Computed values

Crystal	System	Theory	Remark	Result
bare Co(0001)	reaction Mo(MeCp)(CO)2(NO) → Mo(MeCp)(CO)2* + NO* (Mo(MeCp)(CO)2(NO) = dicarbonyl(methylcyclopentadienyl)(nitrosyl)molybdenum), 0.84 nm² cell	r2SCAN+rVV10	other bonds change too	Bader charge of the reacting Co atom at the transition state -0.04 e; Bader charge of the reacting Mo atom at the transition state 1.35 e; Bader charge of the reacting N atom at the transition state -0.32 e
native cobalt oxide, modelled as wurtzite CoO(0001) with 5.7 bridging OH/nm²	reaction Ru(tmm)(CO)3 → C7H5O3Ru* + H* (by C-H scission, and then H2O leaves to the gas; Ru(tmm)(CO)3 = tricarbonyl(trimethylenemethane)ruthenium) at a full inhibitor layer of acetylacetone (enol) (bound by Hacac + OH* → C5H7O2* + H2O; 2.8 per nm²), less one molecule per cell,, 1.40 nm² periodic slab model	r2SCAN+rVV10	an unconfirmed saddle; other bonds change too	Bader charge of the reacting Co atom at the transition state 1.22 e; Bader charge of the reacting O atom at the transition state -1.23 e; Bader charge of the reacting C atom at the transition state -0.51 e; Bader charge of the reacting H atom at the transition state 0.47 e